Simulation summary

We ran r2SCAN meta-GGA on a nitrogen interstitial defect in orthorhombic iridium monosilicide (IrSi) (#62) (lowest-energy site, N coordinated by 1 Si and 3 Ir, N from NH3 with H2 as by-product) (remark: not checked against measurements) and found that its solution energy (without zero-point energy) is 2.75 eV and its solution energy (with zero-point energy) is 2.35 eV. When a substitutional silver impurity at the silicon site in orthorhombic nickel monosilicide (NiSi) (#62) is calculated with RPBE on r²SCAN geometries (remark: not checked against measurements), the solution energy (against bulk Ag and bulk Si) is 1.67 eV. We ran rev-vdW-DF2 on r²SCAN+rVV10 geometries on one Kr atom in Si28B6P4O75 model of BPSG with three B and two P for every 14 Si (lowest-energy site in one cell, centered 3.02 Å from the nearest atom of the pristine glass, shortest contact Kr–O 3.15 Å) (remark: not checked against measurements; the glass is a bond-switching model) and found that its solution energy (from the free gas, negative if bound) is -0.16 eV. We ran PBEsol on rescaled r²SCAN geometries on a nitrogen interstitial defect in orthorhombic titanium disilicide (TiSi2) (#70) (lowest-energy site, N coordinated by 2 Si and 1 Ti, N from NH3 with H2 as by-product) (remark: not checked against measurements) and found that its solution energy (without zero-point energy) is 1.72 eV and its solution energy (with zero-point energy from r2SCAN) is 1.32 eV.